PBEsol on rescaled r2SCAN geometries predicts that a freestanding 0.45 nm (100) film of IrAl (space group Pm-3m) (3 atomic layers, symmetric Al termination) (remark: not checked against measurements) has an energy ΔE above the bulk crystal at T = 0 K with Al metal as the reservoir for atoms in excess of stoichiometry of 0.591 eV/atom and a 0 K surface excess energy per nominal area with a metallic Al reservoir for off-stoichiometric atoms of 1.59 J/m2.

r2SCAN+rVV10 gives the etch step (*NH)2(*O)SiF + HF(g) + H2O(g) → (*NH)(*O)SiF2 + *NH2 + H2O(g) (HF breaking the Si-N back bond, with H2O as the proton's relay) on amorphous Si2N2O surface with 1.7 NH2/nm², 3.4 OH/nm² and 3.4 NH/nm² (Si center with initial d(Si–F) = 1.59 Å, d(Si–O) = 1.64 Å and d(Si–N) = 1.69, 1.71 Å, breaking the 1.71 Å bond, cell area 1.18 nm²) (remark: this method missed its lab check on barriers; its edge-sharing tetrahedra may be unusually reactive; one patch of a glass that a learned potential made; one site of one small amorphous model; the surface is metastable, as it has a lower form) a forward barrier from the adsorbed state of 0.78 eV, a barrier height relative to the separated reactants of -0.47 eV and a reverse barrier from the adsorbed products of 1.46 eV.

optB88-vdW//r2SCAN+rVV10 predicts that the reaction [C6H5N]H* + Hf(NMe2)4 → [C6H5N]Hf(NMe2)3* + HNMe2 (Hf(NMe2)4 = tetrakis(dimethylamido)hafnium) at a full inhibitor layer of aniline (bound by aniline → C6H6N* + H*; 4.5 per nm²), less one molecule per cell, on clean C54-TiSi2(001) (1.57 nm² surface unit cell) (remark: not checked against measurements; the slab has a lower form) has an activation energy E_a referenced to the adsorbed state of 1.90 eV.

rev-vdW-DF2//r2SCAN+rVV10 predicts that the reaction [C2H5O]* + MoCl5 → Cl* + [C2H5O]MoCl4 at a full inhibitor layer of ethanol (bound by EtOH + OH* → C2H5O* + H2O; 3.4 per nm²) on amorphous MoO3 with 4.1 OH/nm² (model of the native oxide on Mo) (1.46 nm² surface unit cell) (remark: not checked against measurements; in the adsorbed product the ligand only bridges to the surface; one patch of a glass that a learned potential made) has a reaction energy with the products still adsorbed, referenced to the separated reactants of -0.87 eV.

HSE06 ΔSCF gives an O atom (bonded to 1 Ga at 1.88 Å, 1 Zn at 1.99 Å and 1 In at 2.17 Å; 4.3 Å into the amorphous InGa3Zn2O8 from the interface) in a stack of amorphous Al2O3 on amorphous InGa3Zn2O8 (remark: atoms' shifts narrowly missed their lab check; one small model of the interface) an O 1s core-electron binding energy shift (ΔCEBE), with the a-InGa3Zn2O8 interior average set to zero of -0.45 eV.

r2SCAN+rVV10 on r2SCAN geometries predicts that an extra Y atom in amorphous Si3N4 (mean over cells' lowest sites) (remark: not checked against measurements; a learned potential made the glass; the guest binds to a flaw of the glass in some cells) has a (3+/1+) charge transition level above the VBM of 0.81 eV.

ωB97M-V//ωB97X-D3(BJ) predicts that gaseous InF2Br (name: bromodifluoroindium) (remark: not checked against measurements) has a vertical IP of 11.64 eV, an AIE of 10.96 eV, an EA_vert of 1.26 eV, an electron affinity E(optimized neutral) − E(optimized anion) of 2.43 eV and an anion VDE of 3.47 eV.

r2SCAN meta-GGA predicts that V_O in a-In-Zn-O (In:Zn = 2:1) (N = 168 atoms, sample 7, E_F − E_CBM = 0, with respect to ½O2) (remark: a learned potential made the glass; not checked against measurements) has an E_f at the most stable site (q = +2) of 1.29 eV and an E_f at the most stable site (q = 0) of 2.46 eV.

r2SCAN meta-GGA gives Au3Cd5 (space group I4/mcm) (r2SCAN structure) a Fermi velocity averaged over the Fermi surface of 12.7 ×10⁵ m/s.

r2SCAN+rVV10 predicts that one He atom in amorphous InGaZnO4 (at one cell's bottleneck, in a ring of 1 Ga, 2 In, 1 Zn and 4 O atoms, centred 1.52 Å from the nearest atom of the undisturbed glass, closest contact He to O 2.07 Å, at the transition state) (remark: a learned potential made the glass) has a harmonic wavenumber ν̃ of the highest-frequency guest mode in a rigid glass matrix of 720 cm-1 and a 2nd highest harmonic normal-mode frequency of the gas species with the glass network fixed of 520 cm-1.

ωB97M-V/SMD//B3LYP-D4 predicts that the aqueous oxidation of the Si-H bond of Si(OH)3-H by HO2⁻ (3 further explicit waters, etchant at 1 mol/L, multistep oxidation) (remark: this method missed its lab check; the change with temperature is unreliable; probably too high, as this functional overestimates saddles with a long O-O bond) has a Gibbs free energy barrier at 80 °C (largest rise from the reactants or any preceding minimum) of 66.0 kJ/mol and a log10 of the Eyring rate constant per bond (s⁻¹) at 80 °C and 1 M etchant of 3.1.

LAK on r2SCAN geometries gives an O atom (bonded to 2 In and 1 Ga; 3.40 Å from the defect) at an O vacancy (charge 0; the missing O was bonded to 4 In; nearest metals In at 1.9 Å, In at 2.1 Å, In at 2.2 Å, Ga at 3.3 Å and In at 3.6 Å) in amorphous InGaO_x (In/Ga = 1/2) (remark: such values missed their lab check; a learned potential made the glass) a ¹⁷O quadrupole coupling constant (C_Q) of 3.25 MHz.

r2SCAN meta-GGA gives an O atom (bonded to 1 In, 1 Ga and 1 Zn; 2.42 Å from the defect) at interstitial H (charge -1; as a hydroxyl; nearest metals In at 2.4 Å, In at 2.5 Å, Ga at 2.6 Å, Zn at 2.7 Å and Zn at 2.8 Å) in amorphous InGaZnO_x (In/Ga/Zn molar ratio 3/1/2) (remark: such values missed their lab check; a learned potential made the glass; metals trap two of the electrons, and in HSE06 such forms are almost never as stable as charge +1) a ¹⁷O quadrupole coupling constant (C_Q) of 5.18 MHz and an asymmetry parameter η of the electric field gradient tensor of 0.52.

DFT (PBEsol) predicts that anatase TiO2 co-doped with 2 In and 1 W on Ti sites per 8 formula units (most stable configuration found, cell and ions fully relaxed, P1 symmetry, ideal anatase axes (a ≤ b), single-domain response at fixed strain, T = 0 K) (remark: the same calculation in r2SCAN+rVV10 missed its lab check; seems to include a switch that may be irreversible; the cell is polar, so this may be a frozen ferroelectric's response) has a large-signal ε_r (E ∥ b, ±1 MV/cm) of 74.8, a polarization change ΔP along b under a field of 1 MV/cm applied in the stiffer sense of 3.89 μC cm⁻², a stored energy density U under an electric field of 1 MV/cm in the less polarizable sense along b of 1.74 J/cm³, a b-axis polarization induced by a 1 MV/cm field of the softer polarity of 9.17 μC cm⁻² and a stored energy density U under an electric field of 1 MV/cm in the more polarizable sense along b of 3.40 J/cm³.

r2SCAN ΔSCF on HSE06 geometries predicts that a Hf atom (bonded to 6 O at 1.98 to 2.51 Å; 2.5 Å from the defect's centre; 2.5 Å into the amorphous HfO2 from the interface) at interstitial H (charge +1; 0.2 Å into the amorphous HfO2 from the interface) in a stack of a-HfO2 on a-In3GaZn2O8 (remark: atoms' shifts narrowly missed their lab check; one small model of the interface; the frozen core made Hf's shifts 21% too large in test molecules) has a Hf 4f CLS vs. mean BE inside defect-free a-HfO2 of 0.62 eV.

r2SCAN-D4/SMD//B3LYP-D4 gives the breaking of the Ta-O bond in a cluster model of Ta2O5, TaO(OH)2-OTaO(OH)2, by aqueous H2O2 along a pathway that preserves the latter's O-O bond (microsolvated by 3 extra waters, 1 mol/L etchant, metal binds the entering ligand first) (remark: this method missed its lab check; includes the metal's uptake of water; the metal may hold too few waters; forms with a further bridge, which can be much lower, were left out) a Gibbs free energy of the reactant complex relative to the separated reactants at 25 °C of -71.0 kJ/mol, a Gibbs energy of activation Δ‡G for TS1 measured from the isolated reactants (formation of the Ta-O bond, 25 °C) of -51.0 kJ/mol, a free-energy difference at 25 °C (first intermediate, with the bond intact and a non-water entering group attached to the metal, minus separated reactants) of -60.3 kJ/mol, a Gibbs free energy of the second intermediate (bond intact, new non-water ligand on the metal) relative to the separated reactants at 25 °C of -87.0 kJ/mol, a relative Gibbs energy of TS3 at 25 °C (Ta-O bond formation and H transfer, separated reactants = 0) of -57.4 kJ/mol and a relative Gibbs energy of IM3 (bond unbroken, new non-aqua ligand on the metal center, separated reactants = 0, 25 °C) of -116.5 kJ/mol.

a mean-field microkinetic model on RPBE//rev-vdW-DF2 (worse than guessing on published processes) predicts that thermally activated (plasma-free) ALD of WSi2 on tetragonal WSi2(112) with Si termination, half-cycles in the order WF6, SiH2Cl2 (doses: 10 Pa for 2 s then 100 Pa for 10 s, with 5 s purges) (remark: this model missed its lab check; some by-products' volatility is assumed; saturation is unsure, as dense layers rebuild the surface; no growth of WSi2; that may be false, as this functional puts deposition too far uphill; not yet steady) has a net Si GPC at 100 °C of 0.00 atoms/nm², a net W GPC at 100 °C of 0.00 atoms/nm², a net Si GPC at 300 °C of -0.090 atoms/nm² and a net W GPC at 300 °C of 0.028 atoms/nm².

scalar-relativistic r2SCAN predicts that an isolated system of one neutral argon atom and one neutral gold atom (lowest electronic state found, positive when Au carries the partial positive charge) has an electric dipole moment μ(r = 0.7 Å) of -1.36 D, an electric dipole moment μ(r = 0.8 Å) of -0.42 D, an electric dipole moment μ(r = 0.9 Å) of -0.12 D, an electric dipole moment μ(r = 1 Å) of -0.26 D, an electric dipole moment μ(r = 1.1 Å) of -0.60 D and an electric dipole moment μ(r = 1.2 Å) of -1.02 D.

r2SCAN+rVV10 gives an unsupported 12-cation-layer (101) slab cleaved from ferroelectric o-ZrO2 (Pca21) (P along c, adsorption of 1 OH⁻ on the P+ surface and 1 H⁺ on the P− surface per 37 Å²) (remark: not checked against measurements; rough, as the bare film leaves this phase) a H2O adsorption energy per pair of charges placed on the faces, relative to the clean slab (negative if exothermic) of -3.183 eV.

RPBE//r2SCAN+rVV10 predicts that the reaction Hf(NEtMe)4 → C12H31HfN4* + H* (by C-H scission, on the surface's metal atoms; Hf(NEtMe)4 = tetrakis(ethylmethylamido)hafnium) on (0001) face of ruthenium with atomic oxygen adsorbed in one of every four hcp hollows (2×2 periodicity) (1.01 nm² surface unit cell) (remark: not checked against measurements) has an adsorbed-product state energy with respect to the isolated reactants (with annealing of the surface) of 1.19 eV.

r2SCAN+rVV10 predicts that SiCl4 adsorbed on a free monolayer of WS2 (coverage 0.72 per nm², intact) has a net Bader charge of the adsorbate of -0.01 e and a vacuum level shift upon adsorption of -0.05 eV.

ωB97M-V//r2SCAN+rVV10 predicts that the reaction La(PMe3)2* + 3 Cl* → La vacancy + LaCl3(PMe3)2(g) at a top La atom (originally bonded to 8 Cl) on LaCl3 surface with (10-10) orientation (surface unit cell of 1.96 nm²) (remark: not checked against measurements; a state may be metastable) has an etch product desorption energy of 4.34 eV.

rev-vdW-DF2 gives the reaction CH3C* → CH3* + C* on Si-terminated ZrSi2(021) (axes c < a < b) a d_TS(C–C) of the breaking bond of 2.13 Å, an imaginary frequency of the transition state (magnitude, rigid slab) of 477 cm-1, a q_ads(TS), net Bader charge of -2.19 e and a zero-point energy correction to the forward activation energy of -0.08 eV.

r2SCAN+rVV10 predicts that a Cl atom (in Cl3Hf; bonded to Hf, and to Y of the surface; accepting an H bond from O) of the adsorbed product of the step O-H* + HfCl4 → O-HfCl3* + HCl on hydroxylated (111) surface of bixbyite-type Y2O3 with a bridging OH coverage of 3.1 nm⁻² (coverage 0.52 × 10¹⁴ cm⁻²) (remark: the product may have lower forms) has a Cl-Hf bond distance of 2.59 Å, a Cl–Y bond length to the surface of 3.09 Å, a H···A distance as acceptor A in O–H···A of 2.49 Å and a height above the topmost non-hydrogen atom of the adsorbate-free surface of 1.9 Å.

r2SCAN+rVV10 predicts that a top Ti atom (originally bonded to 5 O) carrying 1 hfac (the surface has 1 H on its O atoms) on (110) face of rutile TiO2 without adsorbates (surface unit cell of 1.15 nm²) (remark: sensitive to the slab's thickness) has a Bader charge q of the titanium atom of 2.38 e, a total net charge on the ligands (Bader) of -0.69 e, an outward atomic displacement of Ti of 0.15 Å, a shortest Ti-surface bond distance, d_min of 1.93 Å and a CN of Ti to the surface (remaining bonds, excluding ligands) of 5.

r2SCAN meta-GGA gives ytterbium-doped zinc blende AlN, 4.17 at.% on the cation sublattice (unstressed, disorder represented by a single Al46Yb2N48 quasirandom cell) (remark: not checked against measurements) a cell length a of 4.403 Å.

PBE0-D3(BJ) on r2SCAN+rVV10 geometries gives one HCl molecule in hydrogen-free a-SiOC containing 9 at.% carbon (Si42C10O64 cell) (most stable site in a single supercell, center 3.26 Å from the nearest unperturbed host atom, shortest guest–host distance d(H–O) = 2.03 Å) (remark: not checked against measurements; the glass is a bond-switching model; for the intact gas, which may also react with the glass) a binding energy of the dissolved species in the host (free gas as zero, negative if bound) of -0.48 eV.

optB88-vdW//r2SCAN+rVV10 predicts that the reaction Si-H* + MoCl5 → Si-Cl* + MoHCl4 on Si(100)-(2×1), with one H on each dimer atom (1.18 nm² cell) (remark: r2SCAN+rVV10 missed its lab check on barriers) has an activation energy E_a referenced to the adsorbed state of 0.70 eV and a TS energy relative to separated reactants of -0.18 eV.

PBE0-D3(BJ)//ωB97X-D3(BJ) gives gas-phase SiCl2I2 fragmenting into SiClI2 and atomic chlorine (remark: not checked against measurements) a bond dissociation energy (BDE) at 0 K of 4.30 eV.

r2SCAN+rVV10 predicts that an isolated slab with 6 metal-atom layers built from bulk P42/nmc Hf0.5Zr0.5O2 in the (112) orientation (3.6 x 3.6 x 5.2 Å reference cell for hkl, interleaved Hf and Zr planes, uncovered surfaces) (remark: not checked against measurements; the film left that phase as it relaxed, and what it became depends on the search) has a surface excess energy per unit area relative to the parent crystal, averaged over both sides of 1.804 J/m2, an energy measured from that of the bulk P21/c monoclinic structure of 783.1 meV per cation and an absolute vacuum-level difference between the two surfaces of 0.00 eV.

ωB97M-V//r2SCAN+rVV10 gives the reaction Mg(C5H5)2(g) → MgC5H5* + C5H5* (dissociative adsorption; MgC5H5 goes to the Ga atom and C5H5 to the N atom) at two top atoms that surface each other across a trough (bare Ga and bare N) on bare GaN(11-20) (surface cell area 1.14 nm²) (remark: not checked against measurements) a binding energy before reaction (negative if bound) of -1.98 eV.

r2SCAN meta-GGA gives F_O in amorphous In-Ga-Zn-O (In:Ga:Zn = 2:1:2) (oxygen position formerly bound to zinc (1.98 Å) and indium (2.08, 2.09 Å), electron chemical potential at the CBM, atomic references ½F2 and ½O2) (remark: a learned potential made the glass; not checked against measurements; one site in one model; in a larger cell the conduction band may take its electrons) a ΔE_f (charge -1) of 0.22 eV.